* Cu$_4$MnS$_4$ (I$\bar{4}$2m): HSE06 calculated band gap 0.0 eV
* ZnPtTeO$_6$ (P$\bar{3}$1c): HSE06 calculated band gap 3.4 eV
* GaZrNbO$_6$ (P4$_2$nm): HSE06 calculated band gap 3.8 eV
* perfluoroethane (C2/m): GW (G₀W₀@r²SCAN) calculated band gap 14.2 eV
* Rb2LiVS4 (Fddd): HSE06 calculated band gap 2.6 eV
* Dy$_3$Co$_6$Sn$_5$ (Immm): r2SCAN (remark: 4f levels left out) calculated band gap 0.0 eV
* FeCo7 (Fm-3m): r2SCAN calculated band gap 0.0 eV
* calcium nitride chloride (R$\bar{3}$m): HSE06 calculated band gap 3.5 eV